{"compound": "hydroxylated wz-ZnO(0001) (5.6 μ-OH nm⁻²)", "system": "surface Zn atom (bonded to 3 O, and to O of the adsorbate; 1.3 Å below the adsorbate-free surface's top heavy atom) beside intact adsorbed H2O, coverage 0.92 per nm²", "method": "HSE06 ΔSCF on r2SCAN+rVV10 geometries", "remark": "the slab has an unscreened polarization field; the slab's own field lowers the top's lines by roughly 0.2 eV against the substrate's; a bond of the surface opens", "ΔE_B(Zn 2p3/2) relative to the substrate line [eV]": 0.44}
{"compound": "additional H atom in a-Ru72B28", "system": "mean over cells, most stable site half filled in equilibrium with ideal H2 gas", "method": "r2SCAN", "remark": "this method missed its lab check on diffusion barriers; a learned potential made the glass", "decadic logarithm of the 25 °C gas pressure in bars": 6.3, "decadic logarithm of the 100 °C gas pressure in bars": 6.3, "decadic logarithm of the 400 °C gas pressure in bars": 6.4}
{"compound": "gas-phase adduct of W(CH3)6 with N2H4 preceding protonolysis to W(NH2NH)(CH3)5 and CH4", "system": "singlet", "method": "ωB97M-V//ωB97X-D3(BJ)", "remark": "not checked against measurements", "H_rel (298 K, separated reactants as zero) [kJ mol⁻¹]": -52.1}
{"compound": "pristine Pt(111)", "system": "ordered monolayer of the sulfonic acid C18H38O3S (R-SO3H → RSO3* + ½ H2, R = octadecyl)", "method": "rev-vdW-DF2", "remark": "this kind of calculation missed its lab check; at one density or more, includes a rearrangement of the surface", "grafting density giving the lowest per-molecule energy (of 3.75, 4.28 and 5) [molecules/nm²]": 4.28}
{"compound": "substrate-free ZrO2 film with a thickness of 10 cation layers, cut parallel to the (111) plane of the polar Pca21 crystal", "system": "polar axis c, with 1 × (OH⁻ added on the positive face and H⁺ added on the negative face) per 46 Å² cell", "method": "r2SCAN on r2SCAN+rVV10 geometries", "remark": "not checked against measurements; the bare film is only metastable", "H2O adsorption energy per pair of charges placed on the faces, relative to the clean slab (negative if exothermic) [eV]": -2.992}
{"compound": "hydrolysis TS of the Sc-O bond in the Sc2O3 cluster model Sc(OH)2(H2O)-OSc(OH)2(H2O), solvated in water", "system": "3 further explicit waters, in pure water, hydrolysis; at this point: Sc-O breaks", "method": "ωB97M-V/SMD//B3LYP-D4", "Sc-O Wiberg bond order (bond to the leaving group)": 0.06}
{"compound": "β-Si3N4(0001) (NH2: 6.0 nm⁻², NH: 6.0 nm⁻²)", "system": "etch step (*N)SiF3 + COF2(g) → *N(COF) + SiF4(g) (COF2 breaking the last Si-N back bond; once the site has reacted with 2 HF; the site also has a dative bond), 1.50 nm² cell", "method": "r2SCAN+rVV10", "remark": "not checked against measurements; other bonds change too; the by-product is still bonded; the reference surface relaxed to a lower form", "energy change on forming the adsorbed products from the separated reactants [eV]": -1.23, "desorption energy E_des of the volatile product [eV]": 0.14}
{"compound": "Pd2Si", "space_group": "P-62m", "system": "B trapped at a vacancy of Si, the lowest of the inequivalent Si sites, B next to 9 Pd, including the vacancy's formation, B taken from B2H6 with release of H2, removed Si referred to the pure element", "method": "RPBE on rescaled r2SCAN geometries", "remark": "not checked against measurements", "solution energy E_sol excluding zero-point energy [eV]": 1.88, "solution energy including r2SCAN zero-point energy [eV]": 1.51}
{"compound": "clean AlN(10-10) surface", "system": "reaction Ga(C2H5)3(g) → Ga(C2H5)2* + C2H5* (dissociative adsorption; Ga(C2H5)2 goes to the N atom and C2H5 to the Al atom) at two top atoms that face each other across a trough (bare Al and bare N), 1.23 nm² cell", "method": "ωB97M-V//r2SCAN+rVV10", "remark": "not checked against measurements", "E_ads before reaction (negative = bound) [eV]": -2.72, "reaction energy relative to the separated reactants [eV]": -2.42}
{"compound": "zinc-blende GaP", "space_group": "No. 216", "system": "substitutional O on the P site, charge -1, Cs symmetry", "method": "PBEsol at r2SCAN's lattice", "⟨d(O–Ga)⟩ (defect O, 2 neighbors, 64-site cell, 1 k-point) [Å]": 1.923}
{"compound": "pristine (1-102) facet of α-phase Al2O3", "system": "Si atom (bonded to 3 C and Cl) of intact adsorbed SiMe3Cl, coverage 0.82 per nm²", "method": "PBEsol ΔSCF on r2SCAN+rVV10 geometries", "remark": "not checked against measurements; at best metastable, as a reacted form is lower", "Si 2p3/2 binding energy minus that of Si bonded to 3 C and one Cl in Si(CH3)3Cl gas [eV]": -0.04}
{"compound": "F-43m InSb host with tin incorporated at 1.56% of the indium lattice positions (2.3×10²⁰ cm⁻³)", "system": "periodic array of neutral dopants, at the undoped r2SCAN+rVV10 lattice, no spin-orbit coupling", "method": "r2SCAN", "remark": "not checked against measurements; the sampled k-points may miss some valleys", "E_F − E_C [eV]": 0.859}
{"compound": "Sn at the Σ11 STGB (boundary plane (113), tilt axis [1-10]) in fcc Rh", "system": "substituting for Rh, 8.35 solute atoms per nm²", "method": "r2SCAN + Landauer transport", "remark": "this method missed its lab check on pure metals' clean boundaries; may not be converged", "ΔRA relative to the clean boundary [fΩ m²]": 0.564, "ASR (area-specific resistance) [fΩ m²]": 0.758, "average probability of electron reflection [%]": 64.1, "area-normalised Landauer conductance, G/A [×10¹⁵ S/m²]": 0.8456}
{"compound": "low-cristobalite SiO2(101) with 4.9 single silanol groups per square nanometre", "system": "reaction O-Ni(EtCp)* + H2O → O-Ni(OH)* + EtCpH (co-reactant's ligand exchange; following O-H* + Ni(EtCp)2 → O-Ni(EtCp)* + EtCpH; the grafted Ni is bonded to one O and one OH of the surface), 1.63 nm² cell", "method": "rev-vdW-DF2//r2SCAN+rVV10", "remark": "not checked against measurements", "E_ads before reaction (negative = bound) [eV]": -0.75, "energy of the separated products relative to the separated reactants [eV]": 1.03, "pre-desorption reaction energy, from separated reactants to adsorbed products [eV]": 0.29, "desorption energy E_des (gaseous product) [eV]": 0.74}
{"compound": "reaction Ni(dmap)2* → Ni(CH3N(CH3)CH2C(CH3)O)(dmap)* + H* on Al/Ni-terminated NiAl(110) precovered with 4.9 C2H5 per nm²", "system": "1.64 nm² cell, dmap: 1-dimethylamino-2-propoxide", "method": "rev-vdW-DF2", "remark": "the barrier may be too high, as the path starts above the reactants' lowest state", "transition-state C–H bond length for the bond being broken [Å]": 1.95, "rigid-slab imaginary frequency at the first-order saddle point, given as a positive number [1/cm]": 162, "net charge on the adsorbate at the saddle point (Bader partitioning) [e]": 0.26, "zero-point energy contribution to the forward activation barrier [eV]": -0.19}
{"compound": "amorphous Ga-Zn oxide (Ga:Zn = 2:1)", "system": "O atom (neighbours Ga at 1.85 Å (which has 5 O), Zn at 1.88 Å (4 O), Zn at 1.95 Å (4 O)), defect-free, quenched sample 7, 1 eV broadening, energy scale calibrated to ZnO's measured peak", "method": "r2SCAN with half a core hole", "remark": "not checked against measurements; a learned potential made the glass", "oxygen K-edge photoabsorption cross section at peak 1 of 3 [Mb]": 1.25, "O K-edge absorption cross section at the 2nd of 3 peaks [Mb]": 1.08, "O K-edge XANES peak cross-section (peak 3 of 3) [Mb]": 0.68}
{"compound": "baddeleyite-type HfO2", "system": "substitutional Y on the Hf site next to substitutional Ta on the Hf site, charge -1, spin 1/2, about C1 symmetry, nucleus: O with 1 Ta at 2.03 Å and 2 Hf at 2.07 to 2.12 Å, 2.03 Å from the atom with the most spin", "method": "r2SCAN on HSE06 geometries", "electric quadrupole interaction constant eQV_zz/h of O-17 [MHz]": -1.51, "Voronoi spin population of the atom [electrons]": 0.034}
{"compound": "C on Si's site with added F near the interface of nitrided SiO2 on the polar faces of 4H-SiC", "system": "0.7 Å into the 4H-SiC from interface 1, the Si face, (0001), of 4H-SiC against nitrided SiO2", "method": "HSE06", "remark": "one site in one model; shallow levels aren't counted", "equilibrium charge state for E_F = E_VBM of 4H-SiC [e]": 1, "defect charge state with the Fermi level at the conduction band edge of 4H-SiC [e]": -1}
{"compound": "initially bare 4H-SiC(11-20), after adsorbing 1.9 H per nm²", "system": "removal of one surface atom as SiH(g), 1.07 nm² cell", "method": "rev-vdW-DF2//r2SCAN+rVV10", "remark": "not checked against measurements; an upper bound", "energy cost of removal at the easiest site found, with any ligands abstracted from the surface [eV]": 8.83}
{"compound": "aqueous-phase [Ru(C2H3O2)2(H2O)4]", "system": "octahedral, singlet, ligand bound by 2 carboxyl O; ligand, in any protonation state: acetate", "method": "ωB97M-V/SMD//B3LYP-D4 with no outer waters", "IAO partial charge of Ru [e]": 0.88, "mean intrinsic atomic orbital charge per acetate ligand [e]": -0.65, "average H2O ligand charge (IAO) [e]": 0.11, "IAO charge on the most positive H [e]": 0.432}
{"compound": "α-TeO2", "space_group": "P41212", "system": "vanadium (V, which isn't a vacancy) on Te's site", "method": "r2SCAN with HSE06 band edges", "remark": "less sure for a partly filled d or f shell; the host's gap may be too narrow; this method missed its lab check", "charge-state transition level (+1/0) referenced to the VBM [eV]": 2.23, "charge-state transition level (+1/0) under the CBM [eV]": 1.93, "charge-state transition level (0/−1) referenced to the VBM [eV]": 2.65, "charge-state transition level (0/−1) under the CBM [eV]": 1.51}
{"compound": "Ga-Zn-O in the amorphous phase (Ga:Zn at. ratio 1:5)", "system": "Zn atom (neighbours O at 1.92, 1.97 and 2.07 Å; H at 1.61 Å; nearest metal Zn at 2.76 Å; 1.61 Å from the defect) at interstitial H (charge -1; as H on metal; nearest metals Zn at 1.6 Å, Zn at 1.7 Å, Zn at 2.7 Å, Zn at 2.9 Å and Zn at 3.0 Å)", "method": "HSE06 on r2SCAN geometries", "remark": "such values missed their lab check; a learned potential made the glass; usually not the lowest form at this charge; includes a lasting rearrangement of the glass", "⁶⁷Zn quadrupole coupling C_Q (eQV_zz/h) [MHz]": 22.4, "EFG asymmetry parameter η": 0.33}
{"compound": "non-crystalline In–Ga–Zn oxide with [In]:[Ga]:[Zn] = 10:1:1", "system": "In atom (bonded to 5 O; 3.79 Å from the defect) at an O vacancy with one H 2.1 Å away (charge -1; as H on metal; the missing O was bonded to 3 In and 1 Zn; the metals nearest to the vacant site are In at 1.6 Å, In at 1.8 Å, Zn at 2.4 Å, In at 2.8 Å and In at 3.5 Å)", "method": "HSE06 on r2SCAN geometries", "remark": "such values missed their lab check, which had only other elements; a learned potential made the glass; it may ionize in a larger cell; metals trap two of the electrons, and in HSE06 such forms are almost never as stable as charge +1", "indium-115 quadrupolar coupling C_Q [MHz]": -377}
{"compound": "amorphous Ga-Zn oxide (Ga:Zn = 1:1)", "system": "Zn atom (bonded to 4 O at 1.95 to 2.01 Å) (the lower in coupling of 2 such), defect-free, quenched sample 4", "method": "HSE06 on r2SCAN geometries", "remark": "such values missed their lab check; a learned potential made the glass; the sign means little, as η is near 1", "⁶⁷Zn quadrupole coupling C_Q (eQV_zz/h) [MHz]": -13.5}